Computed values

Li2CeP2 [P-3m1], element: P, hole: whole; r2SCAN, with a whole hole; first inflection of the P K edge with a whole hole: 2141.2 eV; first peak of the P K edge with a whole hole: 2141.8 eV; cross-section at the first peak of the P K edge with a whole hole: 0.07 Mb; tallest peak of the P K edge with a whole hole: 2149.7 eV